r2SCAN+U+rVV10 shifted to the HSE06 gap predicts that CsErMnCl6 (P312, trigonal) has a refractive index at 589 nm (across c) of 1.67 and a refractive index at 589 nm (along c) of 1.66.
r2SCAN shifted to the HSE06 gap gives Na5VO4F2 (Amm2) a refractive index at 589 nm (along a) of 1.62, a refractive index at 589 nm (along b) of 1.63 and a refractive index at 589 nm (along c) of 1.64.
r2SCAN+rVV10 shifted to the HSE06 gap gives Bi5Ga3Cl12 (R-3c) a refractive index at 589 nm (across c) of 2.49 and a refractive index at 589 nm (along c) of 2.85.
r2SCAN+rVV10 shifted to the HSE06 gap predicts that Cu3O2Cl2 (P-1, triclinic) has a refractive index at 589 nm (at 50° from c) of 2.19, a refractive index at 589 nm (at 21° from b) of 2.53 and a refractive index at 589 nm (at 10° from a) of 2.64.
r2SCAN shifted to the HSE06 gap predicts that ZnSn2O5 (Cmcm, orthorhombic) has a refractive index at 589 nm (along a) of 1.89, a refractive index at 589 nm (along b) of 1.94 and a refractive index at 589 nm (along c) of 1.93.
r2SCAN+rVV10 shifted to the HSE06 gap gives Ba3In2Te6 (C2/c, monoclinic) a refractive index at 589 nm (at 27° from c) of 2.92, a refractive index at 589 nm (at 27° from a) of 3.07 and a refractive index at 589 nm (along b) of 3.15.
r2SCAN+rVV10 shifted to the HSE06 gap gives Cs3Cu3As2 (R-3m, rhombohedral) a refractive index at 589 nm (across c) of 3.15 and a refractive index at 589 nm (along c) of 2.96.
r2SCAN shifted to the HSE06 gap gives potassium dimolybdate (K2Mo2O7) (P-1, triclinic) a refractive index at 589 nm (at 37° from a) of 1.89, a refractive index at 589 nm (at 17° from b) of 2.00 and a refractive index at 589 nm (at 55° from c) of 2.02.
r2SCAN shifted to the HSE06 gap gives lithium hafnate (Li2HfO3) (C2/c, monoclinic) a refractive index at 589 nm (nearly perpendicular to the bc plane) of 1.89, a refractive index at 589 nm (along b) of 1.91 and a refractive index at 589 nm (at 5° from c) of 1.95.
r2SCAN+rVV10 shifted to the HSE06 gap gives ordered Rb0.5K2.5OCl (Amm2, orthorhombic) a refractive index at 589 nm (along a) of 1.66, a refractive index at 589 nm (along b) of 1.69 and a refractive index at 589 nm (along c) of 1.67.
r2SCAN+U shifted to the HSE06 gap gives Ba2Ti2F11 (P3221, trigonal) a refractive index at 589 nm (across c) of 1.54 and a refractive index at 589 nm (along c) of 1.48.
r2SCAN shifted to the HSE06 gap predicts that SrS4O13 (C2/c, monoclinic) has a refractive index at 589 nm (at 25° from c) of 1.62, a refractive index at 589 nm (along b) of 1.63 and a refractive index at 589 nm (at 17° from a) of 1.63.
r2SCAN+U+rVV10 shifted to the HSE06 gap predicts that CsCaMnCl5 (C2/c) has a refractive index at 589 nm (at 3° from a) of 1.64, a refractive index at 589 nm (along b) of 1.66 and a refractive index at 589 nm (nearly perpendicular to the ab plane) of 1.66.
r2SCAN+U shifted to the HSE06 gap predicts that LiAg2MnCl6 (P1, triclinic) has a refractive index at 589 nm (at 12° from c) of 0.97, a refractive index at 589 nm (at 50° from a) of 1.49 and a refractive index at 589 nm (at 48° from b) of 1.69.
r2SCAN shifted to the HSE06 gap gives HgCrO4 (P21/c) a refractive index at 589 nm (perpendicular to the ab plane) of 2.33, a refractive index at 589 nm (along b) of 2.35 and a refractive index at 589 nm (along a) of 2.47.
r2SCAN+rVV10 shifted to the HSE06 gap gives ZnSb2Te (R3m, rhombohedral) a refractive index at 589 nm (across c) of 4.38 and a refractive index at 589 nm (along c) of 4.66.